We ran r²SCAN on orthorhombic Ca2NiRhSn2 (Pmc21) and found that its shear modulus is 25 GPa and its E is 66 GPa.

When G-phase Hf6Co16Ge7 is calculated with r²SCAN, the compression modulus is 187 GPa.

We ran r²SCAN on rhombohedral Ag3Mo3O9(AsO4) (R-3m) and found that its TDDFT reflectance at 58.4 nm is 3.8 %, its TDDFT reflectance at 30.4 nm is 0.42 %, its attenuation length at a wavelength of 58.4 nm from time-dependent DFT is 12.0 nm and its attenuation length at a wavelength of 30.4 nm from time-dependent DFT is 19.6 nm.

When Li2SrNb2O7 (Cmcm) is calculated with r²SCAN, the shear modulus is 77 GPa and the E is 191 GPa.

When monoclinic Na3WN3 (Cc) is calculated with DD-RSH-CAM with spin-orbit coupling, the calculated band gap is 3.80 eV.

We ran GGA-PBEsol on orthorhombic ZrTi2Sb (Cmcm) and found that its shear modulus is 46 GPa and its E is 124 GPa.

We ran r2SCAN+rVV10 on cubic Na3TeF (Pm-3m) and found that its shear modulus is 25 GPa and its E is 60 GPa.

We ran r²SCAN on ilmenite-type MnSnO3 and found that its ΔH_f is -1.87 eV/atom.

When tetragonal MgCdTe2 (P-4m2) is calculated with HSE06, of the electrons alone, at long wavelengths, the birefringence Δn is 0.011 and the refractive index is 2.430.

We ran r²SCAN on tetragonal Ca2LaAgF8 (I4/mmm) and found that its high-frequency relative permittivity is 2.43.

We ran r2SCAN+rVV10 on defect chalcopyrite ZnGa2S4 (I-4) and found that its density is 3.84 g/cm³, its energy relative to competing phases is -32 meV/atom and its crystal binding energy relative to isolated atoms is 3.76 eV/atom. Measurements on ZnGa2S4 (I-4) find a density of 3.8 g/cm³ (defect chalcopyrite, structure uncertain).

We ran r²SCAN on Sc2MgGe2 (P4/mbm) and found that its compression modulus is 86 GPa.